First-principles data

ReO2F (Imma), wavelength: 633, thickness: 10 / r2SCAN, for the best-conducting or the mean polarisation / energy ħω_pl of the lowest plasma resonance (highest-conductivity or mean polarisation): 3.21 eV
Li4Al4Si3 (Immm), wavelength: 300, thickness: 10 / DFT-PBEsol / chroma: 1 / solar absorptivity of a planar surface: 31 % / visible light transmission (VLT) at 10 nm film thickness: 17 % / width of the spectral range with hyperbolic behavior: 0.00 eV / variation of reflectance R with polarisation at 300 nm: 12 points
Na2CuSbS4 (I-42m) / DFT-r2SCAN / clamped-ion dielectric permittivity ε(∞): 7.03 / wavenumber of the softest optical phonon: 47 cm⁻¹ / highest optical phonon frequency for q → 0 including the nonanalytic term: 395 cm⁻¹ / ν(Na) for oscillation in unison with its own images: 113 cm⁻¹
tetragonal tin monoxide / DFT-r2SCAN / density: 6.25 g/cm^3 / decomposition energy (negative if stable): 41 meV per atom / cohesion energy: 4.41 eV/atom [experiment: density = 6.45 g/cm³ (tetragonal, 298 K), cohesive energy = 4.3 eV per atom (heat of atomization of crystalline solid)]